Calculated properties

Ta2Ni2Pt (No. 139) | DFT (r2SCAN) | total magnetic moment per atom: 0.00 μB per atom
ordered AcIn0.5Al0.5O3 (No. 148) | DFT (r2SCAN) | total magnetic moment per atom: 0.00 μB per atom
BiSbTe3 (No. 156) | r2SCAN+rVV10 | total magnetic moment per atom: 0.00 μB per atom
Ta2CdC (No. 166) | DFT (r2SCAN) | total magnetic moment per atom: 0.00 μB per atom
Tm6YP3S6 (No. 162) | DFT (r2SCAN) (remark: 4f moments left out) | total magnetic moment per atom: 0.00 μB per atom
Fe3Pt13 (No. 38) | DFT (r2SCAN) | total magnetic moment per atom: 0.95 μB per atom
BiFeCl4 (No. 126) | r2SCANh | total magnetic moment per atom: 0.00 μB per atom
CsCuSc2S4 (No. 10) | r2SCAN+rVV10 | total magnetic moment per atom: 0.00 μB per atom
Rh5Bi8 (No. 2) | r2SCAN+rVV10 | total magnetic moment per atom: 0.00 μB per atom
ordered Cs2Mg0.5Cd2.5TeS3 (No. 4) | r2SCAN+rVV10 | total magnetic moment per atom: 0.00 μB per atom
LiTlMgZnS4 (No. 82) | r2SCAN+rVV10 | total magnetic moment per atom: 0.00 μB per atom
InBrCl2 (No. 15) | r2SCAN+rVV10 | total magnetic moment per atom: 0.00 μB per atom
LiSrSb (No. 194) | DFT (r2SCAN) | total magnetic moment per atom: 0.00 μB per atom
TlVO3 (No. 57) | r2SCAN+U+rVV10 | total magnetic moment per atom: 0.00 μB per atom
Ba2GaTaO6 (No. 186) | DFT (r2SCAN) | total magnetic moment per atom: 0.00 μB per atom
CaSnF6 (P42/m) | rev-vdW-DF2 | total magnetic moment per atom: 0.00 μB per atom
Ni2GeSb (No. 187) | DFT (r2SCAN) | total magnetic moment per atom: 0.00 μB per atom
Li2B5C2N3 (No. 20) | DFT (r2SCAN) | total magnetic moment per atom: 0.00 μB per atom
Nd2Sc13Hf15N30 (C2/m) | DFT (r2SCAN) (remark: 4f moments left out) | total magnetic moment per atom: 0.00 μB per atom
Ba13Ta16O48 (No. 225) | DFT (r2SCAN) | total magnetic moment per atom: 0.00 μB per atom
HfSiTe (No. 164) | r2SCAN+D4 | total magnetic moment per atom: 0.00 μB per atom
SrCaEr6Ir14Si14 (Pmm2) | DFT (r2SCAN) (remark: 4f moments left out) | total magnetic moment per atom: 0.00 μB per atom
Sr2Ce2O5 (Pbam) | DFT (r2SCAN) (remark: the magnetic order is undecided) | total magnetic moment per atom: 0.22 μB per atom
MgZnMo4O8 (F-43m) | r2SCAN+U | total magnetic moment per atom: 0.00 μB per atom
CaCuO2 (P4/mmm) | r2SCAN+U | total magnetic moment per atom: 0.00 μB per atom
TaGeAs (No. 129) | DFT (LDA) | total magnetic moment per atom: 0.00 μB per atom
orthorhombic perovskite NdInO3 | DFT (r2SCAN) (remark: 4f moments left out) | total magnetic moment per atom: 0.00 μB per atom
Mg4Cd10SiTe16 (No. 121) | r2SCAN+rVV10 | total magnetic moment per atom: 0.00 μB per atom
Mg2PtO4 (No. 91) | DFT (r2SCAN) | total magnetic moment per atom: 0.00 μB per atom
ScGaTeO6 (No. 150) | r2SCAN+rVV10 | total magnetic moment per atom: 0.00 μB per atom
ZnSiSe2 (No. 62) | r2SCAN+rVV10 | total magnetic moment per atom: 0.00 μB per atom
CaSnN2 (No. 141) | hybrid DFT (HSE06) | total magnetic moment per atom: 0.00 μB per atom